First-principles data

Crystal; Space group; Theory; Width of hyperbolic range [eV]; Mean interband ε2 from 800 to 2500 nm
intermetallic NiRu2; Cmcm; r²SCAN; 0.00; 86
intermetallic MgAu4Zn2Ga; R-3m; r²SCAN; 0.00; 38
intermetallic Hf6TiIn; P4/mmm; r²SCAN; 0.00; 48
intermetallic Sr3MgZn; Cmcm; r²SCAN; 0.00; 25
intermetallic SrAgAu2Ga2; P-3m1; r²SCAN; 0.34; 17
Y3In5; Cmmm; r²SCAN; 0.00; 43
intermetallic MnCo3; P4/mmm; r²SCAN; 0.00; 29
LiCrAl6; P4/mmm; r²SCAN; 0.00; 53
Ca2 Ge1 Ni4 Si1; P-3m1; r²SCAN; 0.70; 9.3
intermetallic Zn3InGa3; P6_3/mmc; r²SCAN; 0.00; 95
Au5Zn6Ga; Cmmm; r²SCAN; 0.00; 54
intermetallic Mg3In11; Immm; r²SCAN; 0.00; 83
intermetallic Mg5HfRh6; Cmmm; r²SCAN; 0.00; 27
NiInGa2; Cmcm; r²SCAN; 0.00; 51
zirconium copper sulfide Zr4Cu2S; C2/m; r²SCAN; 0.00; 39
intermetallic SrMgAu2Al2; P-3m1; r²SCAN; 0.59; 20
intermetallic Ti6TaAl5; Cmmm; r²SCAN; 0.00; 37
intermetallic VNiRuRh; Pmmm; r²SCAN; 0.00; 72
dysprosium nickel phosphide Dy2Ni12P7; P-6; r²SCAN; 0.00; 42
nickel bismuth sulfide Ni3Bi2S2; R-3m; r²SCAN; 0.00; 25
intermetallic EuPd2Al3; P6/mmm; r²SCAN; 0.00; 45
intermetallic MgAuZn2; Cmcm; r²SCAN; 0.00; 49
As1 Ge3 Pd4 Sr2; P-4m2; r²SCAN; 0.00; 38
intermetallic LaNi2Ir; R3m; r²SCAN; 0.00; 36